At the a learned potential, on a structure that the potential relaxed and DFT didn't level, La2ZnO4 (Cmce) shows a volume of the MLFF-optimized structure without DFT optimization of 13.87 A^3/atom, a formation energy from a machine-learning potential on its own relaxed structure without DFT relaxation of -3.137 eV/atom and a ML-potential decomposition energy (negative if stable, structure relaxed by the potential and not by DFT) of 56 meV per atom. According to r2SCAN+rVV10, SbF3 (R-3) has a density ρ of 4.54 g/cm³, an energy relative to competing phases of 37 meV per atom and an atomization energy per atom of 3.84 eV/atom. Experiment gives SbF3 (Ama2) a cohesive energy of 3.66 eV per atom (heats of formation). Experiment gives SbF3 (orthorhombic, Ama2) a density of 4.379 g/cm³ (294 K).